{"compound": "Ti2Co", "system": "film with its surfaces parallel to the (001) planes, ~10 Å thick ({100} of the parent cubic lattice)", "method": "WC", "total magnetic moment per atom [Bohr magnetons per atom]": 0.00}
{"compound": "Si5C3", "space_group": "P3m1", "method": "TASK", "average DOS within approximately ±0.4 eV of the Fermi level [states/eV per atom]": 0.168}
{"compound": "LuCo2Ge2", "space_group": "I4/mmm", "system": "In substituting for Ge, 1 in 10", "method": "r2SCAN+SOC", "substitution energy E_sub [eV]": 1.72}
{"compound": "ordered W0.4Mo0.6S0.4Se1.6", "space_group": "Cm, #8", "system": "isolated sheet, 1-layer slab", "method": "HSE12s", "electron band mass [m₀]": 0.40}